Within rSCAN, CoRh3Bi4S4 (R3) (remark: doubtful: it includes the strain energy of another functional's geometry) is found to have an enthalpy of formation of -0.41 eV atom⁻¹.

MnFe3 (P2/m) was studied in DFT-LDA (remark: doubtful: it includes the strain energy of another functional's geometry), where its enthalpy of formation equals 0.06 eV atom⁻¹.

Within r2SCAN meta-GGA, LiUO3 (R-3c) is found to have an enthalpy of formation of -3.19 eV atom⁻¹. As measured, LiUO3 (R3c) has a formation enthalpy of -1522.3 kJ/mol (298.15 K).

U2Ir2In (P4/mbm) was studied in r2SCAN meta-GGA (remark: doubtful), where its enthalpy of formation equals -0.62 eV atom⁻¹.